Calculated properties

- gas-phase dissociative ionization e⁻ + LaCl2(NEtMe) → LaCl(NEtMe)⁺ + Cl + 2 e⁻: r2SCAN-D4//ωB97X-D3(BJ) (remark: not checked against measurements) thermochemical threshold at 0 K 10.44 eV
- wurtzite-structure GaN containing 2.08 at.% lithium and 4.17 at.% titanium relative to total cations, zero pressure, one Ga45Ti2LiN48 SQS: r2SCAN+rVV10 (remark: this method missed its lab check) ε∞ (E ⊥ c) 5.53, extraordinary component of the high-frequency dielectric tensor, E ∥ c 5.72
- bare Cu(111), reaction RuO4 → RuO4* (between the inhibitors) at a full inhibitor layer of benzotriazole (bound by benzotriazole → C6H4N3* + ½ H2; 4.7 per nm²), 1.48 nm² cell, gas at 10 Pa: transition-state theory on r2SCAN+rVV10 (remark: not checked against measurements; from a constrained structure, not a true saddle; the adsorbed precursor is ionized, so this holds only at about one per cell; the inhibitors move aside, over an unknown barrier; the top may be a constrained point on the way into the layer; with estimated vibrations) log10 A (s⁻¹), reaction from the adsorbed state, 250 °C 12.1, log10 of the surface reaction rate constant relative to the adsorbed state, k in s⁻¹, T = 250 °C -1.5
- gas-phase reaction [GaI3]2 → 2 GaI3: a collision-limit estimate on PBE0-D3(BJ) (remark: not checked against measurements) common logarithm of an upper bound on the high-pressure-limit rate constant in s⁻¹ at 200 °C 9.7, common logarithm of an upper bound on the high-pressure-limit rate constant in s⁻¹ at 300 °C 11.4, common logarithm of an upper bound on the high-pressure-limit rate constant in s⁻¹ at 400 °C 12.6
- amorphous In-Ga oxide (In:Ga = 3:1), Ga atom (bonded to 4 O; 3.03 Å from the defect) at an O vacancy (charge +2; the missing O was bonded to 3 In and 1 Ga; nearest metals In at 2.4 Å, In at 2.4 Å, In at 2.7 Å, Ga at 3.0 Å and Ga at 3.5 Å): HSE06 on r2SCAN geometries (remark: such values missed their lab check; a learned potential made the glass; includes a lasting rearrangement of the glass) ⁷¹Ga QCC (C_Q) 17.6 MHz
- cubic SiC (F-43m), Ti replacing Si at the coherent twin interface with (111) twin plane, rotational twin, charge state 0: PBEsol on r2SCAN geometries (remark: not checked against measurements) ΔE_seg (site adjacent to the fault plane, nearest position, negative = segregation favored) 0.024 eV, ΔE_seg (most favorable site near the fault, negative = segregation favored) -0.051 eV
- clean (-111) facet of m-HfO2, ligand transfer O* + PCl3 → O-PCl2* + Cl*, which hands Cl to a top Hf atom (originally bonded to 6 O), surface unit cell of 1.31 nm²: r2SCAN+rVV10 (remark: the ligand ends on another atom) ZPE(product) − ZPE(separated reactants) 0.03 eV
- diamond cubic Si (Fd-3m), Zn on Si's site next to interstitial C, charge -1, spin 1/2, about C2v symmetry, nucleus: Zn with 1 C at 1.94 Å and 2 Si at 2.29 Å, part of the defect, 1.94 Å from the atom with the most spin: DD-PBE0 on HSE06 geometries (remark: a lower, rearranged state exists; the isotropic part lacks core polarization) ⁶⁷Zn isotropic hyperfine interaction A_iso -17.7 MHz, ⁶⁷Zn anisotropic hyperfine constant b (A∥ = a + 2b) -2.39 MHz
- gaseous AsH2(NEtMe), name: (ethylmethylamino)arsine: ωB97M-V//ωB97X-D3(BJ) (remark: not checked against measurements) IE_v 8.32 eV
- the aqueous conversion of [Ni(C2H3O3)(H2O)4]⁺ (octahedral, triplet, ligand bound by 1 alcohol OH and 1 carboxyl O, protonated at coordinated alcohol O) to [Ni(C2H3O3)(H2O)5]⁺ (octahedral, triplet, ligand bound by 1 carboxyl O, protonated at alcohol O), balanced by liquid water; ligand, in any protonation state: glycolate: PBE0-D3(BJ)/SMD//B3LYP-D4 with no outer waters (remark: not checked against measurements) ΔG⦵ at 25 °C -0.8 kJ/mol
- an adatom of Bi on free-standing monolayer GaSe: r2SCAN+rVV10 most stable charge state for EF at midgap 0.00 e
- bare (001) surface of C54-TiSi2, O atom (bonded to Ru, and to Ti of the surface; one of 2 alike) of intact adsorbed RuO4, surface coverage 0.64 nm⁻²: r2SCAN ΔSCF on r2SCAN+rVV10 geometries (remark: its lab check passed, but had no case like this; the thin slab distorts; the surface is metastable, as it has a lower form; partly dissociated, with a bond stretched by over 18%; at best metastable, as a reacted form is lower; a bond of the surface opens) EB(O 1s) (EF = 0, calibrated to one experimental line) 529.21 eV